Calculated properties

Q: What does transition-state theory on r2SCAN+rVV10 (no better than guessing on published processes) give for the initial uptake of MoO2Cl2 after the inhibitor butanoic acid (100 Pa; a layer with a one-molecule gap in each cell wherever it stays) on bare molybdenum(110) versus amorphous SiO₂, OH coverage 4.1 nm⁻² (precursor pressure at the surface 10 Pa) (remark: this method missed its lab check on sticking probabilities; first steps on ideal surfaces, not a film's selectivity; one patch of a glass that a learned potential made; the slab has a lower form; this approach missed its lab check on selectivity; uptake on SiO2 may be too low)?
A: The log10 of the Mo(110)/SiO₂ uptake rate ratio at 250 °C is 1.4.